DFT results

HISS run on V_O in amorphous In-Zn-O (In:Zn = 1:1 at. ratio), N = 162 atoms, sample 3 (remark: a learned potential made the glass; not checked against measurements; the highest saddle's energy is only estimated) finished: long-range migration enthalpy Em from the ground-state site, q = +2 = 1.32 eV
PBEsol ΔSCF on r2SCAN+rVV10 geometries run on clean (0001)-oriented α-Al2O3 surface, C atom (in C6H18N3Zr; bonded to 3 H and N; C-N 1.45 Å) of reacted ZrCp(NMe2)3 (split into C6H18N3Zr (on Al and O) and C5H5 (on Al)), at a coverage of 0.73/nm² (remark: not checked against measurements; other products may be lower) finished: C 1s CLS w.r.t. C coordinated to 3 H and 1 N in the free CpZr(NMe2)3 molecule = -0.75 eV
ωB97M-V/C-PCM//B3LYP-D4 run on aqueous-phase Si-C bond scission by acidic hydrolysis (H3O⁺) in the Si(OH)3-C(SiH3)3 cluster model of SiC or SiCO, microsolvated by 3 extra waters, 1 mol/L etchant, direct reaction without forming an adduct, not the most favorable path found (remark: this method missed its lab check; probably too high, as the hydronium must stay beside the bond) finished: Gibbs energy of activation at 25 °C taken as the largest increase from the reactants or any preceding minimum = 207.0 kJ/mol
DFT-r2SCAN run on amorphous InGaZnO4, O atom (bonded to 2 In and 1 Zn; 2.95 Å from the defect) at an O vacancy holding one H (charge +1; as H on metal; the missing O was bonded to 1 In, 1 Ga and 2 Zn; nearest metals Ga at 2.0 Å, Zn at 2.2 Å, Zn at 2.4 Å, In at 3.0 Å and Ga at 3.1 Å) (remark: not checked against measurements; a learned potential made the glass; without the cell's charged background, about 0.2 eV higher per unit of positive charge; with the core hole its sign may differ) finished: O 1s BE shift (initial state only) vs. mean O BE of the defect-free film = -0.86 eV, ΔEB(O 1s, initial state) with respect to the same site in the defect-free cell = 0.20 eV